Simulation summary

| compound | symmetry | case | theory | remark | result |
|---|---|---|---|---|---|
| (101) surface of α-cristobalite SiO2 bearing 2.4 trimethylsiloxy and 2.4 OH groups per nm² | - | etch step (*O)Si(CH3)3 + HF(g) + H2O(g) → (*O)SiF(CH3)2 + CH4(g) + H2O(g) (HF replacing CH3, with H2O as the proton's relay), in-plane supercell area: 1.63 nm2 | transition-state theory on RPBE//r2SCAN+rVV10 | r2SCAN+rVV10 missed its lab check on barriers; a higher saddle may lie on the way | log10 of the rate constant (s⁻¹) from the adsorbed state at 25 °C -30.4; log10 of the rate constant (s⁻¹) from the adsorbed state at 250 °C -12.2; log10 of the rate constant (s⁻¹) from the adsorbed state at 600 °C -2.5 |
| ZrO2 on Al2O3 (both amorphous) | - | O atom (bonded to 3 Al at 1.76 to 1.90 Å; 2.8 Å from the defect's centre; 2.7 Å into the amorphous Al2O3 from the interface) at an O vacancy (charge +2; 4.2 Å into the amorphous Al2O3 from the interface) in a stack | PBEsol ΔSCF on HSE06 geometries | atoms' shifts narrowly missed their lab check; one small model of the interface; includes a wider rearrangement of the stack | O 1s BE shift vs. the same atom without the defect 0.87 eV; O 1s core-level shift in the initial-state approximation, with respect to the same atom in the absence of the defect 0.81 eV; final-state (screening) contribution to the O 1s binding energy shift relative to the same atom in the defect-free structure 0.06 eV |
| substitutional C on an O site with added H near the amorphous Al2O3/amorphous InGaZn4O7 interface | - | z = 6.6 Å into amorphous InGaZn4O7, with z = 0 at interface 1 | HSE06 | one site in one model | total spin magnetisation in charge state +4 1 μ_B; peak single-atom spin from Hirshfeld population analysis, on In, in the +4 charge state 0.31 μ_B |
| Si3H8 adsorbed on the Ru/Si-terminated (110) facet of RuSi with CsCl-type structure at an Si precoverage of 14.4 per nm² | - | periodic surface cell of 0.97 square nanometres | rev-vdW-DF2 | this method missed its lab check on clean surfaces; an adsorbate has partly split; it may split as it lands; the clean surface was searched harder than the layer; it binds differently on the clean surface | ΔΔE_ads vs. clean surface (positive = weaker binding) 3.33 eV |
| unmodified ruthenium (0001) | - | ordered monolayer of the phosphonic acid C10H6F17O3P (R-PO(OH)2 → RPO3H* + ½ H2, R = 1H,1H,2H,2H-perfluorodecyl), 2.27 molecules per square nanometre, with 1 in the computational cell | rev-vdW-DF2 | - | tail gauche bond count 0 per cell; mean molecule–substrate bond count 2 per molecule; average O(molecule)–Ru(surface) bond distance 2.12 angstrom |
| bond-breaking step CHCHCH* → C2H2* + CH* on C54-TiSi2(131) (a < b < c) terminated in Si/Ti | - | - | rev-vdW-DF2 | this method missed its lab check; a much lower path may exist | activation energy from the adsorbed reactant 1.26 eV |
| Nb_6 on single-layer WS2 | - | lowest-energy structure found, unreacted with the surface | PBEsol | the same calculation in r2SCAN+rVV10 missed its lab check; the program warned about an electronic state | energy released per atom on forming the adsorbed cluster from free gas-phase atoms (positive if exothermic) 5.44 eV |
| the reaction SiI2N(CH3)2* → SiIN(CH3)2* + I* on Si-terminated Mo5Si3(110) | - | - | rev-vdW-DF2 | this method missed its lab check | activation energy from the adsorbed reactant 0.11 eV |
| [CrO3(C2H4O2)] dissolved in water | - | tetrahedral, singlet, ligand bound by 1 carboxyl O, protonated at carboxyl O; ligand, in any protonation state: acetate | ωB97M-V/SMD//B3LYP-D4 with 12 explicit outer waters | a species may have a lower form | net IAO charge on the outer-sphere waters -0.12 e |
| dissociation of adsorbed AlH(CH3O) into adsorbed AlH and CH3O on the Al-terminated (110) surface of D0₂₃ ZrAl3 | - | - | RPBE//rev-vdW-DF2 | - | activation energy from the adsorbed reactant 0.66 eV |
| decomposition of adsorbed Ta(CH3) to adsorbed Ta(CH2) and adsorbed H on the nitrogen-terminated (10-11) face of ε-TaN | - | - | RPBE//rev-vdW-DF2 | - | activation energy from the adsorbed reactant 0.70 eV |
| N vacancy near the interface of Si3N4 on polar GaN surfaces | - | depth 3.9 Å in the GaN, Ga-polar (0001) face against Si3N4, interface 1 | TASK | one site in one model; the same calculation in HSE06 missed its lab check | thermodynamic charge-state transition energy (+1/0) from the valence band top of GaN 2.37 eV; thermodynamic charge-state transition energy (0/-1) from the valence band top of GaN 2.68 eV |
| wurtzite GaN with Mg on 12.5% of the cation sites and W on 4.17% of the cation sites | - | stress-free, one quasi-random Ga40Mg6W2N48 cell | r2SCAN+rVV10 | - | volume per cation site 23.23 Å³; c/a lattice parameter ratio 1.615; mean internal coordinate u 0.3791 |
| MgZn7Se8 | F-43m | Nb on Mg's site, an ordered alloy | HSE06 | - | nearest-neighbour distance dNN of Nb (neighbour: Se), charge +3 2.40 angstrom; Δr(Nb) from the lattice site, q = +3 0.03 angstrom; nearest-neighbour distance dNN of Nb (neighbour: Se), charge +2 2.47 angstrom; Δr(Nb) from the lattice site, q = +2 0.03 angstrom; nearest-neighbour distance dNN of Nb (neighbour: Se), charge +1 2.51 angstrom; Δr(Nb) from the lattice site, q = +1 0.02 angstrom |
| gas-phase dissociative ionization e⁻ + HfCp(NMe2)3 → HfCp(NMe2)2 + NMe2⁺ (rearranged) + 2 e⁻ | - | - | ωB97M-V//ωB97X-D3(BJ) | not checked against measurements | thermochemical onset at 0 K 9.68 eV |
| OH/H co-terminated Ge(100)-(2×1), one of each per dimer, OH aligned on one side of the row | - | recoil ejection of GeH from the surface, recoil group: whole GeH, direction: outward normal, Ge-Ge bonds to surface: 3, depth of group's Ge below highest atom: 2.12 Å, cell: 1.28 nm², temperature: 0 K | r²SCAN | Bader's method divides the host's own bonds unreliably | pre-kick Bader charge of the kicked Ge 0.28 e; mean partial charge from Bader analysis on the germanium attached to it before momentum transfer 0.19 e |
| freestanding (001)-oriented monoclinic Hf0.5Zr0.5O2 (P21/c) thin film with a thickness of 6 cation layers | - | Hf and Zr in alternate planes, 2×1 cell, bare, doped with 2 Nd for Hf and 1 O vacancy per 53 Å² cell, dopants in the middle layers | r2SCAN+rVV10 | not checked against measurements | average ECN of Nd 7.0; mean distance from Nd to its bonded neighbours 2.410 angstrom; avg. Nd partial charge (Bader) 2.17 e; closest Nd···Nd contact distance 4.79 angstrom; shortest Nd–V_O distance 2.23 angstrom; average change in bond vectors far from the dopants 0.11 angstrom |
| oxygen vacancy near the a-HfO2/a-SiO2 interface | - | 1.3 Å into the amorphous HfO2 from interface 2, total charge +1, reaction: H in the O vacancy → the vacancy + H on a nearby anion | r2SCAN + harmonic transition-state theory | one path at one site in one model; only H's modes are counted; no tunnelling; not checked against measurements | forward H/D kinetic isotope effect at 125 °C 1.4; forward H/D kinetic isotope effect at 400 °C 1.4; H/D KIE for the reverse step at 125 °C 3.0; H/D KIE for the reverse step at 400 °C 2.1 |
| amorphous mixed oxide of indium, gallium and zinc in the atomic proportions 2:1:3 | - | Zn atom (bonded to 4 O; 3.37 Å from the defect) at interstitial H (charge -1; as H on metal; nearest metals Ga at 1.6 Å, In at 2.1 Å, In at 2.9 Å, Zn at 3.4 Å and Ga at 3.7 Å) | r²SCAN | such values missed their lab check; a learned potential made the glass; usually not the lowest form at this charge; includes a lasting rearrangement of the glass | C_Q (e²qQ/h) of ⁶⁷Zn 26.8 MHz; asymmetry parameter η of the electric field gradient tensor 0.26 |
| reaction Hf(HN(CH3)2)(N(CH3)2)2(NH2)* → Hf(N(CH3)2)2(NH2)* + HN(CH3)2* on Hf/N-terminated HfN(100) | - | - | RPBE//rev-vdW-DF2 | this method puts whole depositions too far uphill | ΔrE for separately adsorbed species 0.08 eV |
| ordered Hf0.5Zr0.5O2 | Pc | tantalum at the hafnium position adjacent to aluminum at the zirconium position, ordered alloy, ground-state structure in each charge state | HSE06 | the supercell may bias an open shell's anisotropy; not checked against measurements | change in defect formation energy at -1.5% volumetric strain under hydrostatic deformation, charge state -1, Fermi level at the VBM -108 meV; change in defect formation energy at +1.5% volumetric strain under hydrostatic deformation, charge state -1, Fermi level at the VBM 98 meV; strain-induced shift in formation energy under -2% in-plane biaxial strain on (001), q = -1, EF = E_VBM -324 meV; formation energy relative to the unstrained crystal at -1% strain under [100] uniaxial stress, charge -1, Fermi energy at the valence band edge -51 meV; formation energy relative to the unstrained crystal at +1% strain under [100] uniaxial stress, charge -1, Fermi energy at the valence band edge 38 meV |
| clean β-Ga2O3(010) | - | ordered monolayer of the sulfonic acid C12H26O3S (R-SO3H → RSO3* + H*, R = dodecyl, H* on a surface anion) | BEEF-vdW on rev-vdW-DF2 geometries | this kind of calculation missed its lab check | most favourable monolayer density in terms of energy per molecule (of 1.46, 2.91 and 4.37) 1.46 molecules/nm² |
| SiHI2 on Si-terminated tetragonal WSi2(112) in the presence of preadsorbed iodine (5.6 × 10¹⁴ atoms/cm²) | - | periodic surface cell of 1.24 square nanometres | r2SCAN+rVV10//rev-vdW-DF2 | the same calculation in rev-vdW-DF2 missed its lab check on clean surfaces; the surface itself rearranges; the layer rearranges into a higher form than its reference, and a lower one may exist; an adsorbed state may be short-lived; the layer has a lower arrangement that the search missed; may include a further rebuilding of the surface | ΔΔE_ads vs. clean surface (positive = weaker binding) 1.43 eV |
| monoclinic ZrO2 | P2_1/c | yttrium at the zirconium position, charge +1, spin 1, about C1 symmetry, nucleus: O with 3 Zr at 2.07 to 2.14 Å, 5.01 Å from the atom with the most spin | PBEsol on HSE06 geometries | a lower, rearranged state exists | ¹⁷O hyperfine coupling (Axx + Ayy + Azz)/3 -2.12 MHz; electron–nuclear dipolar coupling constant T for ¹⁷O (A∥ = A_iso + 2T) -4.00 MHz; CQ(¹⁷O) 1.11 MHz; ∫(ρ↑ − ρ↓) dV over the atom's Voronoi cell 0.052 electrons |